Calculated properties

BiTa7O19 [P-6c2] was studied in r²SCAN+rVV10, where its bulk modulus B equals 202 GPa.

Within r²SCAN, the (102) surface of IrN2 [P21/c] is found to have a surface formation energy of 2.14 J/m^2.

HgCdSeS(01-15) [R3m] was studied in r²SCAN (remark: may be polar), where its surface formation energy equals 0.42 J/m^2.

TiSn2O6 [P42/mnm] was studied in r²SCANh, where its net magnetic moment μ equals 0.00 μ_B/atom.

Li2WS4 [I-42m] was studied in PBEsol, with the gap widened to HSE06's, where its ion-clamped dielectric constant (E_g increased to the HSE06 value) equals 4.0 and its ε_static (E_g widened to the HSE06 value) equals 5.2.

Within r²SCAN, YAgIn2(001) [I4/mmm] is found to have an E_vac − E_F of 4.10 eV.

Within HSE, Tl2TcCl6 [Fm-3m] is found to have a computed minimum vertical gap between the valence and conduction bands of 3.21 eV.

MgMo2O4 [Fd-3m] was studied in r²SCAN, where its volume equals 11.6 Å³/atom.

CrVO4-type vanadium(III) orthophosphate [Cmcm] (start: r²SCAN) was studied in spin-polarised G0W0@r²SCAN, where its energy of the lowest unoccupied d state above the CBM (G0W0 from r2SCAN) equals 0.00 eV.

NaAlTi3O8 [Cm] was studied in Boltzmann equation in r²SCAN, where its coherence fraction κ_C/(κ_P + κ_C) at room temperature from r2SCAN BTE calculations equals 13.33 %, its max-to-min anisotropy ratio of the phonon thermal conductivity at room temperature from r²SCAN BTE calculations equals 1.33, its lowest directional κ_L at room temperature (r2SCAN, phonon BTE) equals 4.73 W/m-K, its average phonon linewidth-to-frequency ratio at room temperature from the Boltzmann transport equation with r2SCAN equals 2.27 %, its direction-averaged lattice contribution to the thermal conductivity at room temperature from Boltzmann transport theory at the r2SCAN level equals 5.26 W/m-K and its r2SCAN orientationally averaged lattice thermal conductivity κ_lat for 20 nm grains at room temperature equals 3.05 W/m-K.

MgCdZn2O4 [I-42m] was studied in r²SCAN, where its max. principal κ_L (300 K, BTE, r2SCAN) equals 15.46 W/m-K.

spinel ZnSc2O4 was studied in strained cells' levels (r²SCAN, without spin-orbit coupling), where its DP constant for holes equals 0.9 eV.